PBEsol predicts that Au4SnY (No. 123) has a density of states within about 0.2 eV of the Fermi level of 0.365 states/eV per atom.
LDA gives the (010) surface plane of AuScY2 (No. 44) (slab thickness = 12.7 Å) a density of states within about 0.2 eV of the Fermi level of 1.569 states/eV per atom.
r2SCAN+rVV10 predicts that the (110) surface plane of Cr5W (No. 12) (slab thickness = 11.0 Å) has a density of states within about 0.2 eV of the Fermi level of 0.880 states/eV per atom.
PBEsol predicts that the (001) surface plane of Ge2NiPr (No. 63) (slab thickness = 4.2 Å) (remark: doubtful) has a density of states within about 0.2 eV of the Fermi level of 2.432 states/eV per atom.